Compound & Space group & System & Functional & Remark & Result \\
\hline
trigonal Hf₃Ta₃Al₂C₄ & P3m1, no. 156 & - & GGA-PBEsol & - & density of electronic states g(E) within roughly 0.4 eV on either side of the Fermi level 0.290 states/eV per atom \\
orthorhombic SrHfCu₈Ge₂ & Cmmm, no. 65 & biaxial ε∥ = -2.4%, (010) plane & GGA-PBEsol & - & density of electronic states g(E) within roughly 0.4 eV on either side of the Fermi level 0.416 states/eV per atom; ⟨σ∥⟩ (tension positive) -6.212 GPa \\
ZrTi3Si4 & Pm & - & SCAN & - & density of electronic states g(E) within roughly 0.4 eV on either side of the Fermi level 0.347 states/eV per atom \\
tetragonal WMo₃N₂ & P-4m2, no. 115 & ordered, space group P-4m2, 33% unlike pairs & rSCAN & - & density of electronic states g(E) within roughly 0.4 eV on either side of the Fermi level 0.605 states/eV per atom \\
orthorhombic InLiS & Pma2, no. 28 & - & rVV10 & - & density of electronic states g(E) within roughly 0.4 eV on either side of the Fermi level 0.242 states/eV per atom \\
orthorhombic CdFeSTe & Pmmm, no. 47 & - & GGA-PBEsol & - & density of electronic states g(E) within roughly 0.4 eV on either side of the Fermi level 0.905 states/eV per atom; maximum local spin moment 2.943 Bohr magnetons \\
CaLaAuSi3 & Amm2 & -0.75% biaxial strain in the (001) plane & GGA-PBE & doubtful & density of electronic states g(E) within roughly 0.4 eV on either side of the Fermi level 0.409 states/eV per atom \\
rhombohedral Fe₆CuSn₄ & R-3m, no. 166 & external pressure of 5 GPa & LDA & - & density of electronic states g(E) within roughly 0.4 eV on either side of the Fermi level 0.749 states/eV per atom; spin polarization around the Fermi energy -32.92 %; maximum local spin moment 1.946 Bohr magnetons \\
orthorhombic WMo₂ReS₈ & Imm2, no. 44 & biaxial ε∥ = +1.6%, (010) plane & GFN1-xTB (tight binding) & doubtful: it relaxed to a cell whose proportions differ from the given one's by over 8% & density of electronic states g(E) within roughly 0.4 eV on either side of the Fermi level 0.232 states/eV per atom; E_strain 4.880 meV atom⁻¹; ⟨σ∥⟩ (tension positive) 2.807 GPa \\
rhombohedral Ga₅SbP₂As₄ & R3, no. 146 & - & GGA-PBEsol & - & density of electronic states g(E) within roughly 0.4 eV on either side of the Fermi level 0.194 states/eV per atom \\
orthorhombic CrTiCN & Pmmm, no. 47 & +3% shear, axes [010] and [001] & LDA & - & density of electronic states g(E) within roughly 0.4 eV on either side of the Fermi level 0.370 states/eV per atom; maximum local spin moment 1.841 Bohr magnetons \\
rhombohedral Co₃NiSi₈ & R-3m, no. 166 & external pressure of 20 GPa & MS2 & - & density of electronic states g(E) within roughly 0.4 eV on either side of the Fermi level 0.233 states/eV per atom \\